Calculated properties

Calculations on a substrate-free ZrO2 film 8 cation layers thick, cut parallel to the (100) plane of the tetragonal P42/nmc crystal (indexed on a 3.6 × 3.6 × 5.2 Å cell, with 1 × (3 O replaced by 2 N) on each face per 37 Å² cell) with HSE06 on r2SCAN+rVV10 geometries (remark: not checked against measurements; it may have no barrier to the lower form; only metastable; the k-mesh can miss a band edge) yield an average ionization potential of the two surfaces of 6.18 eV, an Eea averaged over the two sides of 1.56 eV and a calculated band gap (counting any surface states) of 4.61 eV.
Calculations on dissociation of adsorbed CHNH2 into CNH2* and H* on Si-terminated t-WSi2(112) (tetragonal) with r2SCAN+rVV10//rev-vdW-DF2 (remark: not checked against measurements; the surface itself rearranges) yield a reaction energy with each species adsorbed separately of -0.15 eV.
With ωB97X-D3(BJ), we obtain for gaseous Rh(NH2)3⁻ (doublet, anion of: triamidorhodium) a charge on the Rh atom from Hirshfeld population analysis (HPA) of 0.13 e, a lowest Hirshfeld group charge among the amido ligands of -0.39 e, a most positive Hirshfeld fragment charge of an amido ligand of -0.35 e, a spin population (Hirshfeld) of the rhodium atom of 0.76, a lowest spin population on any coordinated NH2 group from Hirshfeld analysis of 0.07 and a highest amido-group spin population (Hirshfeld) of 0.09.
With LAK on r2SCAN geometries, we obtain for an O atom (neighbours Zn at 1.86 Å (which has 3 O), Zn at 1.88 Å (3 O), Zn at 1.97 Å (4 O); 2.98 Å from the defect) at an O vacancy (charge +1; the missing O was bonded to 4 Zn; nearest metals Zn at 1.9 Å, Zn at 2.0 Å, Zn at 2.3 Å, Zn at 2.5 Å and Zn at 2.6 Å) in amorphous In-Ga-Zn-O (In:Ga:Zn = 1:3:6) (remark: a learned potential made the glass; it may ionize in a larger cell; this form is never the stable one in HSE06) a spin-up minus spin-down s-electron count in the atomic PAW sphere of 0.006 electrons and a np↑ − np↓ within the atomic PAW sphere of 0.033 electrons.
Calculations on Ru(NH2OH)(H2O)5³⁺ (aq) (octahedral, doublet, ligand bound by 1 amine N, protonated at O on N; ligand, in any protonation state: hydroxylamine) with B3LYP-D4/C-PCM with no outer waters yield a max. harmonic vib. freq. of 3786 cm⁻¹.
Calculations on tricarbonyl(cycloheptatriene)molybdenum adsorbed on a full inhibitor layer of aniline (bound by aniline + OH* → C6H6N* + H2O; 4.5 per nm²), less one molecule per cell, on amorphous Al2O3 with 7.2 OH per nm² (1.11 nm² cell) with transition-state theory on ωB97M-V//r2SCAN+rVV10 (remark: not checked against measurements; one patch of a glass that a learned potential made; the slab has a lower form; with estimated vibrations) yield an Arrhenius E_des for intact molecular desorption at 250 °C of 0.68 eV, a log10(k_des/s⁻¹) for molecular desorption at 150 °C of 9.9, a log10(k_des/s⁻¹) for molecular desorption at 250 °C of 11.4 and a log10(k_des/s⁻¹) for molecular desorption at 350 °C of 12.5.
With DFT-r2SCAN, we obtain for an isolated 1.9 nm thick (110) slab of ruthenium aluminide in Pm-3m (9 atomic layers, with 7.9 N atoms/nm² adsorbed in an ordered layer on the top face, 300 K, current along [001], by projection on atomic spheres) a G_layer/G_total (ballistic, layer 6 from the top, Al/Ru) of 11.2 %, a G_layer/G_total (ballistic, layer 7 from the top, Al/Ru) of 10.5 %, a G_layer/G_total (ballistic, layer 8 from the top, Al/Ru) of 11.6 % and a G_layer/G_total (ballistic, layer 9 from the top, Al/Ru) of 13.6 %.
With scalar-relativistic CCSD(T), we obtain for the Zr–Tl pair (neutral atoms, isolated) (lowest electronic state found, classical scattering by the repulsive part of the potential, by centre-of-mass energy) (remark: not checked against measurements; less sure, as one determinant describes the pair poorly) a momentum-transfer cross section at 100 eV of 5.66 Å².
Calculations on CHCO(ads) → CH(ads) + CO(ads) on Mo(110) with optB88-vdW//rev-vdW-DF2 (remark: not checked against measurements) yield a reaction energy with each species adsorbed separately of -0.26 eV.
With ωB97M-V/SMD//B3LYP-D4, we obtain for Si–O bond cleavage in the silicon oxynitride cluster model Si(NH2)3-OSiH3 by OH⁻ in aqueous solution (3 further explicit waters, etchant at 1 mol/L, associative path) (remark: this method missed its lab check) a reactant-complex free energy at 25 °C, referenced to the free reactants of 32.3 kJ/mol, a free energy of TS1 (Si–O formation with H transfer) relative to the isolated reactants at 25 °C of 66.7 kJ/mol, a Gibbs free energy change for forming the intermediate adduct from the separated reactants at 25 °C of 21.0 kJ/mol, a ΔG of TS2 vs. separated reactants (Si–O cleavage, 25 °C) of 45.2 kJ/mol and a ΔGPC relative to isolated reactants (T = 25 °C) of -8.9 kJ/mol.
With HSE06 on r2SCAN geometries, we obtain for an O atom (neighbours Ga at 1.91 Å (which has 4 O), Zn at 1.95 Å (4 O), In at 2.15 Å (5 O), In at 2.49 Å (5 O); H at 2.24 Å; 2.24 Å from the defect) at interstitial H (charge 0; as H on metal; nearest metals In at 2.3 Å, In at 2.5 Å, In at 2.6 Å, Ga at 2.7 Å and In at 2.8 Å) in amorphous InGaZnO4 of low density (4.75 g/cm³) (remark: a learned potential made the glass; the structure isn't a minimum in HSE06; this form is never the stable one in HSE06) a contact hyperfine parameter for O-17 of -22.5 MHz, a ¹⁷O hyperfine principal value (smallest in magnitude) of -9.1 MHz, a principal value of A(¹⁷O) with the second-largest magnitude of -9.2 MHz and a principal ¹⁷O HFCC (largest in magnitude) of -49.3 MHz.
With rev-vdW-DF2, we obtain for the band of the antisymmetric C-H stretch of CH3 bonded to Si (2 modes per cell) at the reacting site after the step SiH3CH3(g) → SiH2CH3* + H* (at neighbouring atoms of two dimers in one row (bare Si and bare Ge)) on bare Si(001) slab with the (2×1) reconstruction (2.4 nm² cell) (remark: the product may have lower forms) an intensity-weighted band center in the harmonic approximation of 3008 cm⁻¹.
With rev-vdW-DF2, we obtain for an ordered monolayer of the sulfonic acid C12H26O3S (R-SO3H → RSO3* + ½ H2, R = dodecyl) on pristine (0001) facet of Ru (remark: this kind of calculation missed its lab check) a most favourable monolayer density in terms of energy per molecule (of 3.17, 3.97 and 4.54) of 4.54 molecules/nm².
With ωB97M-V//ωB97X-D3(BJ), we obtain for the gas-phase dissociation IrMeF3 → IrMeF2 + F (remark: not checked against measurements; a ground state's spin is unsure) a bond dissociation energy (BDE) at 0 K of 2.73 eV.
Calculations on a suspended 0.75 nm diameter [111]-oriented nanowire of cobalt monosilicide in P213 (32 atoms per repeat, as Co16Si16) with DFT-r2SCAN (remark: partly reconstructed from the ideal cut; a lower magnetic state may have been missed; magnetic here, unlike the bulk, perhaps spuriously) yield a maximum magnetic moment per atomic site of 1.84 Bohr magnetons, a min. on-site moment μ_min (negative if antiparallel to μ_max) of -0.06 Bohr magnetons and a Σμ_i over all atoms in the 32-atom cell of 14.38 Bohr magnetons.
Calculations on ZnO (space group P63mc) doped with 1.2×10²¹ cm⁻³ Mg (2.78% of the Zn sublattice) (periodic array of neutral dopants, at the undoped r2SCAN lattice, site symmetry 3m) with DFT-r2SCAN (remark: not checked against measurements) yield an interatomic distance from Mg averaged over its first nearest neighbors (1NN) of 1.957 Å, a shortest bond length around Mg of 1.955 Å, a longest bond length around Mg of 1.963 Å, a Mg off-centering distance of 0.01 Å and a mean NN distance dNN of the replaced atom (undoped host) of 1.973 Å.